First-principles data

compound & space group & functional & compression modulus [GPa] \\
\hline
HfPd2P2 & P-3m1 & PET-OMat-S (machine-learned potential) & 150 \\
BiCdLiF$_6$ & P3 & SevenNet-0 (machine-learned potential) & 64 \\
Cu$_{10}$RhPt & C2/m & SevenNet-l3i5 (machine-learned potential) & 164 \\
RuWN & C2/m & PBEsol & 361 \\
SnCoSb & F-43m & PBEsol & 108 \\
CoAlSb & F-43m & HSE06 & 138 \\
Ag2ZnSiTe4 & I-4 & PBEsol & 51 \\
ZnCd$_2$Te$_3$ & Cmc2$_1$ & Stillinger-Weber (force field) & 46 \\